According to PBEsol on HSE06 geometries, the (Al$_{\mathrm{Si}}$–S$_{\mathrm{Si}}$) defect complex in Si (charge 0, spin 1/2, about Cs symmetry, nucleus: Si with 3 Si at 2.32 Å, with the most spin) has a net unpaired spin inside the atomic Voronoi polyhedron of 0.244 electrons.
At the DD-PBE0 on HSE06 geometries level, the (v$_{\mathrm{Si}}$–H$_{\mathrm{i}}$) defect complex in 3C-SiC (3C polytype, charge 0, spin 3/2, about C3v symmetry, nucleus: Si with 4 C at 1.88 to 1.89 Å, 4.61 Å from the atom with the most spin, mean of 3 alike) (remark: a state with opposed spins is lower; not HSE06's ground state) shows a net unpaired spin inside the atomic Voronoi polyhedron of 0.007 electrons.